Calculated properties

crystal, space group, system, method, remark, result
amorphous In-Ga-Zn-O (In:Ga:Zn = 4:2:3), -, "O vacancy holding one H (charge 0; as H on metal; the missing O was bonded to 1 In, 1 Ga and 2 Zn; nearest metals In at 1.7 Å, In at 2.2 Å, In at 2.3 Å, Zn at 2.9 Å and Ga at 3.4 Å)", HSE06, not checked against measurements; a learned potential made the glass, energy relative to the average of the states with one more and one fewer electron (positive means this form is never stable) 1.16 eV
Al5W, P6322, Al vacancy, RPBE + transition-state theory with r2SCAN vibrations, the same calculation in r2SCAN missed its lab check on diffusion in compounds, "log₁₀(D_d / cm² s⁻¹) of the defect itself at 300 °C, perpendicular to the c axis -7.0"